Calculations on titanium monosilicide [#65] with r2SCAN+rVV10 yield an electronic density of states near the Fermi level (within about 0.2 eV) of 0.542 states/eV per atom and a Fermi-surface average of v_F of 4.804 10⁵ m/s.

Calculations on Fe₂Co₃PtNi₂ [#160] with revPBE yield a net magnetic moment μ of 1.53 μB/atom.

Calculations on MnFe₂Co [#99] with DFT-PBE (remark: without LO-TO splitting) yield a highest-frequency Γ mode without LO–TO splitting of 291 1/cm.

Calculations on the (110) facet of BaHfZn₂ [#123] (7.5 Å film) with DFT-PBE yield an electronic density of states near the Fermi level (within about 0.2 eV) of 1.011 states/eV per atom.

With DFT-PBEsol, we obtain for a nanosheet of TiSSe [#156] (3 layers) (remark: doubtful) a WF of 5.60 eV.

Calculations on VInB₂O₆ [#148] with DFT-PBE yield a highest Gamma-point phonon wavenumber of the calculated cell of 1179 1/cm and an energy of mixing ΔE_mix (reference states: InBO₃ and VBO₃, both in space group R3̄c) of 10.65 meV per atom.

With DFT (r2SCAN), we obtain for a (110) thin film of aluminum arsenide (about 12 Å thick, with P for the outermost As) a mean nearest-neighbour (NN) spacing of 2.393 Å, a thickness between the outermost atoms of 10.16 Å and a shortest interatomic distance between a substituted site and the remainder of the film of 2.343 Å.

With DFT-PBE, we obtain for Cu₃Co₃S₄Se₂ [#156] an a of 3.677 Å and a unit-cell edge length c of 17.32 Å.

With r2SCAN+rVV10, we obtain for MgSn₃O₄ [#25] a hole effective mass (harmonic mean over directions) of 0.611 m_0.

With SevenNet-l3i5 (machine-learned potential), we obtain for Cd substituting for Al in LiAlS2 [P3m1] (1 in 9) a substitution energy of 1.17 eV.

With DFT (r2SCAN), we obtain for a neutral Al-on-Pt antisite (Al_Pt) in B20 PtAl (32-atom cell) a mean radial shift ⟨Δr⟩ of the defect's first neighbours (negative if inward) of 0.124 Å and a largest displacement of a host atom of 0.144 Å.

Calculations on a nanosheet of 3R-molybdenum disulfide (1 layer) with r2SCAN+rVV10 yield a computed direct gap E_g,dir of 1.904 eV.